marcasite iron disulphide by r²SCAN+rVV10 → density 4.97 g/cm³, energy above competing phases -141 meV/atom, cohesive energy 4.26 eV/atom; vs experiment: density = 4.87 g/cm³ (marcasite, 298 K), cohesive energy = 3.92 eV per atom (marcasite)
ScPS4 (C2/m) by r²SCAN+D4 → density 2.48 g/cm³, energy above competing phases 13 meV/atom
Pt3In (I4/mmm) by DFT-r2SCAN → density 17.82 g/cm³, energy above competing phases 75 meV/atom, cohesive energy 5.22 eV/atom, states at Fermi level 0.77 per eV per atom; vs experiment: Pt3In (yixunite, Pm-3m): density = 18.33 g/cm³
orthorhombic potassium thioantimonate by DFT-r2SCAN → density 2.59 g/cm³, energy above competing phases -42 meV/atom, cohesive energy 3.19 eV/atom
Br2InLi (I-42d) by DFT-r2SCAN → density 3.94 g/cm³, energy above competing phases 67 meV/atom, cohesive energy 2.85 eV/atom
tetragonal BaCu2S2 by DFT-r2SCAN → density 5.71 g/cm³, energy above competing phases 12 meV/atom, cohesive energy 4.26 eV/atom
CaNPt (P-6m2) by r²SCAN+rVV10 → density 7.07 g/cm³, energy above competing phases 140 meV/atom, cohesive energy 5.10 eV/atom, states at Fermi level 0.29 per eV per atom
AlF6Lu (Pn-3) by DFT-r2SCAN → density 4.49 g/cm³, energy above competing phases 30 meV/atom, cohesive energy 5.75 eV/atom